Computed values

We ran binary-encounter-Bethe (BEB) theory on G0W0 levels//ωB97X-D3(BJ) on gaseous GaCl(NEt2) (name: chloro(diethylamido)gallium) (remark: not checked against measurements) and found that its σ_ion (total, electron impact, 70 eV) is 20.8 Å², its σ_ion (total, electron impact, 100 eV) is 20.1 Å², its σ_ion (total, electron impact, 200 eV) is 16.1 Å², its σ_ion (total, electron impact, 500 eV) is 9.60 Å² and its σ_ion (total, electron impact, 1000 eV) is 5.91 Å². We ran binary-encounter-Bethe (BEB) theory on G0W0 levels//ωB97X-D3(BJ) on gaseous Se(SiMe3) (name: (trimethylsilyl)selenium) (remark: not checked against measurements) and found that its σ_ion (total, electron impact, 70 eV) is 17.7 Å², its σ_ion (total, electron impact, 100 eV) is 16.7 Å², its σ_ion (total, electron impact, 200 eV) is 12.6 Å², its σ_ion (total, electron impact, 500 eV) is 7.10 Å² and its σ_ion (total, electron impact, 1000 eV) is 4.23 Å². When gaseous Mo(CO)4(PF3) (name: tetracarbonyl(trifluorophosphine)molybdenum) is calculated with binary-encounter-Bethe (BEB) theory on G0W0 levels//ωB97X-D3(BJ) (remark: not checked against measurements), the σ_ion (total, electron impact, 70 eV) is 23.2 Å², the σ_ion (total, electron impact, 100 eV) is 23.7 Å², the σ_ion (total, electron impact, 200 eV) is 20.2 Å², the σ_ion (total, electron impact, 500 eV) is 12.7 Å² and the σ_ion (total, electron impact, 1000 eV) is 7.88 Å². When gaseous Zr(SiH3)(OMe)3 (name: trimethoxo(silyl)zirconium) is calculated with binary-encounter-Bethe (BEB) theory on G0W0 levels//ωB97X-D3(BJ) (remark: not checked against measurements), the σ_ion (total, electron impact, 70 eV) is 24.4 Å², the σ_ion (total, electron impact, 100 eV) is 23.7 Å², the σ_ion (total, electron impact, 200 eV) is 18.9 Å², the σ_ion (total, electron impact, 500 eV) is 11.2 Å² and the σ_ion (total, electron impact, 1000 eV) is 6.79 Å². We ran binary-encounter-Bethe (BEB) theory on Hartree-Fock orbitals with an ωB97M-V threshold on gaseous Ti(OtBu)4 (name: tetrakis(tert-butoxo)titanium) (remark: not checked against measurements) and found that its σ_ion (total, electron impact, 70 eV) is 49.2 Å², its σ_ion (total, electron impact, 100 eV) is 48.9 Å², its σ_ion (total, electron impact, 200 eV) is 39.8 Å², its σ_ion (total, electron impact, 500 eV) is 23.8 Å² and its σ_ion (total, electron impact, 1000 eV) is 14.5 Å². We ran binary-encounter-Bethe (BEB) theory on G0W0 levels//ωB97X-D3(BJ) on gaseous CoBr (name: cobalt monobromide) (remark: not checked against measurements) and found that its σ_ion (total, electron impact, 70 eV) is 8.09 Å², its σ_ion (total, electron impact, 100 eV) is 8.16 Å², its σ_ion (total, electron impact, 200 eV) is 7.07 Å², its σ_ion (total, electron impact, 500 eV) is 4.58 Å² and its σ_ion (total, electron impact, 1000 eV) is 2.90 Å². When gaseous TiH3 (name: titanium trihydride) is calculated with binary-encounter-Bethe (BEB) theory on Hartree-Fock orbitals with an ωB97M-V threshold (remark: not checked against measurements), the σ_ion (total, electron impact, 70 eV) is 5.41 Å², the σ_ion (total, electron impact, 100 eV) is 5.12 Å², the σ_ion (total, electron impact, 200 eV) is 3.97 Å², the σ_ion (total, electron impact, 500 eV) is 2.32 Å² and the σ_ion (total, electron impact, 1000 eV) is 1.40 Å². We ran binary-encounter-Bethe (BEB) theory on G0W0 levels//ωB97X-D3(BJ) on gaseous In(hmds) (name: (bis(trimethylsilyl)amido)indium) (remark: not checked against measurements) and found that its σ_ion (total, electron impact, 70 eV) is 33.5 Å², its σ_ion (total, electron impact, 100 eV) is 32.1 Å², its σ_ion (total, electron impact, 200 eV) is 25.0 Å², its σ_ion (total, electron impact, 500 eV) is 14.6 Å² and its σ_ion (total, electron impact, 1000 eV) is 8.80 Å². We ran binary-encounter-Bethe (BEB) theory on G0W0 levels//ωB97X-D3(BJ) on gaseous ZrH(vinyl)3 (name: hydridotrivinylzirconium) (remark: not checked against measurements) and found that its σ_ion (total, electron impact, 70 eV) is 22.0 Å², its σ_ion (total, electron impact, 100 eV) is 21.0 Å², its σ_ion (total, electron impact, 200 eV) is 16.3 Å², its σ_ion (total, electron impact, 500 eV) is 9.41 Å² and its σ_ion (total, electron impact, 1000 eV) is 5.67 Å². When gaseous SiH3(NHMe) (name: (methylamino)silane) is calculated with binary-encounter-Bethe (BEB) theory on G0W0 levels//ωB97X-D3(BJ) (remark: not checked against measurements), the σ_ion (total, electron impact, 70 eV) is 10.1 Å², the σ_ion (total, electron impact, 100 eV) is 9.63 Å², the σ_ion (total, electron impact, 200 eV) is 7.45 Å², the σ_ion (total, electron impact, 500 eV) is 4.28 Å² and the σ_ion (total, electron impact, 1000 eV) is 2.57 Å². When gaseous TaF3Cl (name: chlorotrifluorotantalum) is calculated with binary-encounter-Bethe (BEB) theory on G0W0 levels//ωB97X-D3(BJ) (remark: not checked against measurements), the σ_ion (total, electron impact, 70 eV) is 10.5 Å², the σ_ion (total, electron impact, 100 eV) is 10.7 Å², the σ_ion (total, electron impact, 200 eV) is 9.26 Å², the σ_ion (total, electron impact, 500 eV) is 5.84 Å² and the σ_ion (total, electron impact, 1000 eV) is 3.65 Å².